First-principles data

At the r2SCAN level, a Ga atom (bonded to 4 O at 1.83 to 1.87 Å) (the 3rd highest in coupling of 3 such) in amorphous Ga-Zn oxide (Ga:Zn = 2:1) (defect-free, quenched sample 6) (remark: such values missed their lab check; a learned potential made the glass) shows a quadrupole coupling C_Q of ⁷¹Ga of -11.7 MHz and a field-gradient asymmetry η of 0.64. At the r2SCAN level, a Ga atom (bonded to 5 O; 2.42 Å from the defect) at interstitial H (charge -1; as a hydroxyl; nearest metals Ga at 2.4 Å, Ga at 2.6 Å, Ga at 2.7 Å, Zn at 3.0 Å and Ga at 3.2 Å) in amorphous oxide of Ga and Zn in the atomic ratio 5:1 (remark: such values missed their lab check; a learned potential made the glass; metals trap two of the electrons) shows a quadrupole coupling C_Q of ⁷¹Ga of -21.0 MHz and a field-gradient asymmetry η of 0.30. According to r2SCAN, a Ga atom (bonded to 4 O at 1.83 to 1.93 Å) in amorphous In-Ga-Zn-O (In:Ga:Zn = 3:2:1) (pristine structure from quench run 3) (remark: such values missed their lab check; a learned potential made the glass) has a quadrupole coupling C_Q of ⁷¹Ga of 21.2 MHz and a field-gradient asymmetry η of 0.32. At the LAK on r²SCAN geometries level, a Ga atom (bonded to 4 O; 2.39 Å from the defect) at an O vacancy with one H 4.1 Å away (charge +1; as H on metal; the missing O was bonded to 3 Ga; the metals nearest to the vacant site are Ga at 2.2 Å, Ga at 2.6 Å, Ga at 2.9 Å, Ga at 3.1 Å and Ga at 3.1 Å) in amorphous oxide of In and Ga in the atomic ratio 1:5 (remark: such values missed their lab check; a learned potential made the glass; the sign means little, as η is near 1) shows a quadrupole coupling C_Q of ⁷¹Ga of -15.8 MHz. At the r2SCAN level, a Ga atom (bonded to 4 O; 3.39 Å from the defect) at an O vacancy with one H 3.7 Å away (charge -1; as H on metal; the missing O was bonded to 1 In, 1 Ga and 2 Zn; the metals nearest to the vacant site are Ga at 1.2 Å, Ga at 1.7 Å, Ga at 2.8 Å, Zn at 3.0 Å and In at 3.3 Å) in amorphous InGaZnO4 cooled from the melt at 3 K/ps (remark: such values missed their lab check; a learned potential made the glass; it may ionize in a larger cell; metals trap two of the electrons, and in HSE06 such forms are almost never as stable as charge +1) shows a quadrupole coupling C_Q of ⁷¹Ga of -10.8 MHz and a field-gradient asymmetry η of 0.61. According to LAK on r²SCAN geometries, a Ga atom (bonded to 4 O; 3.90 Å from the defect) at interstitial H (charge +1; as a hydroxyl; nearest metals Ga at 2.5 Å, Ga at 2.6 Å, Ga at 2.8 Å, Ga at 2.9 Å and In at 3.1 Å) in amorphous oxide of In and Ga in the atomic ratio 1:2 (remark: such values missed their lab check; a learned potential made the glass; includes a lasting rearrangement of the glass) has a quadrupole coupling C_Q of ⁷¹Ga of 18.7 MHz. According to HSE06 on r²SCAN geometries, a Ga atom (bonded to 4 O; 2.62 Å from the defect) at interstitial H (charge -1; as H on metal; nearest metals Zn at 1.7 Å, Zn at 1.7 Å, Ga at 2.6 Å, Ga at 3.1 Å and In at 3.3 Å) in amorphous In-Ga-Zn oxide (In:Ga:Zn = 1:4:1) (remark: such values missed their lab check; a learned potential made the glass; usually not the lowest form at this charge) has a quadrupole coupling C_Q of ⁷¹Ga of -15.7 MHz. According to HSE06 on r²SCAN geometries, a Ga atom (bonded to 4 O; 2.23 Å from the defect) at interstitial H (charge -1; as a hydroxyl; nearest metals Ga at 2.2 Å, Ga at 2.5 Å, Zn at 2.6 Å, Zn at 2.6 Å and Zn at 2.9 Å) in amorphous oxide of Ga and Zn in the atomic ratio 1:5 (remark: such values missed their lab check; a learned potential made the glass; it may ionize in a larger cell; metals trap two of the electrons, and in HSE06 such forms are almost never as stable as charge +1) has a quadrupole coupling C_Q of ⁷¹Ga of -13.3 MHz. According to HSE06 on r²SCAN geometries, a Ga atom (bonded to 4 O; 2.96 Å from the defect) at interstitial H (charge -1; as a hydroxyl; nearest metals Zn at 2.6 Å, Ga at 2.6 Å, Zn at 2.7 Å, Zn at 2.8 Å and Ga at 2.9 Å) in amorphous oxide of Ga and Zn in the atomic ratio 1:1 (remark: such values missed their lab check; a learned potential made the glass; metals trap two of the electrons) has a quadrupole coupling C_Q of ⁷¹Ga of -25.0 MHz. At the HSE06 on r²SCAN geometries level, a Ga atom (bonded to 4 O; 3.29 Å from the defect) at interstitial H (charge +1; as a hydroxyl; nearest metals Zn at 2.5 Å, Ga at 2.5 Å, Zn at 2.6 Å, Zn at 2.9 Å and Zn at 3.1 Å) in amorphous oxide of Ga and Zn in the atomic ratio 1:2 (remark: such values missed their lab check; a learned potential made the glass; the sign means little, as η is near 1) shows a quadrupole coupling C_Q of ⁷¹Ga of 5.7 MHz. At the r2SCAN level, a Ga atom (bonded to 4 O at 1.82 to 1.89 Å) (the lower in coupling of 2 such) in amorphous In-Ga oxide (In:Ga = 3:1) (defect-free, quenched sample 6) (remark: such values missed their lab check; a learned potential made the glass) shows a quadrupole coupling C_Q of ⁷¹Ga of 13.2 MHz and a field-gradient asymmetry η of 0.83. At the LAK on r²SCAN geometries level, a Ga atom (neighbours O at 1.83, 1.83 and 1.86 Å; H at 1.56 Å; nearest metal Ga at 3.13 Å; 1.56 Å from the defect) at an O vacancy holding one H (charge +1; as H on metal; the missing O was bonded to 2 In and 2 Ga; nearest metals Ga at 1.6 Å, In at 2.2 Å, In at 2.3 Å, Ga at 2.6 Å and Ga at 3.6 Å) in amorphous In-Ga oxide (In:Ga = 1:1) (remark: such values missed their lab check; a learned potential made the glass) shows a quadrupole coupling C_Q of ⁷¹Ga of -12.4 MHz and a field-gradient asymmetry η of 0.57. According to r2SCAN, a Ga atom (bonded to 4 O; to 5 O without the defect; 2.40 Å from the defect) at an O vacancy (charge +2; the missing O was bonded to 1 In and 2 Ga; nearest metals Ga at 2.4 Å, In at 2.5 Å, Ga at 3.4 Å, In at 3.4 Å and Ga at 3.4 Å) in amorphous In-Ga-Zn-O (In:Ga:Zn = 2:3:1) (remark: such values missed their lab check; a learned potential made the glass; includes a lasting rearrangement of the glass) has a quadrupole coupling C_Q of ⁷¹Ga of 20.5 MHz and a field-gradient asymmetry η of 0.16. At the LAK on r²SCAN geometries level, a Ga atom (bonded to 4 O; 3.52 Å from the defect) at interstitial H (charge -1; as a hydroxyl; nearest metals Ga at 2.4 Å, In at 2.5 Å, In at 2.7 Å, In at 2.9 Å and In at 3.0 Å) in amorphous oxide of In and Ga in the atomic ratio 2:1 (remark: such values missed their lab check; a learned potential made the glass; the structure isn't a minimum in HSE06; it may ionize in a larger cell; metals trap two of the electrons, and in HSE06 such forms are almost never as stable as charge +1) shows a quadrupole coupling C_Q of ⁷¹Ga of 16.1 MHz. At the HSE06 on r²SCAN geometries level, a Ga atom (bonded to 5 O at 1.88 to 2.01 Å) in am-Ga2O3 (pristine structure from quench run 8) (remark: such values missed their lab check; a learned potential made the glass; the sign means little, as η is near 1) shows a quadrupole coupling C_Q of ⁷¹Ga of -18.8 MHz. According to HSE06 on r²SCAN geometries, a Ga atom (bonded to 5 O; 2.88 Å from the defect) at interstitial H (charge +1; as a hydroxyl; nearest metals Zn at 2.3 Å, Ga at 2.3 Å, Zn at 2.8 Å, Ga at 2.9 Å and Ga at 3.0 Å) in amorphous In-Ga-Zn-O (In:Ga:Zn = 1:3:2) (remark: such values missed their lab check; a learned potential made the glass; includes a lasting rearrangement of the glass) has a quadrupole coupling C_Q of ⁷¹Ga of -12.9 MHz.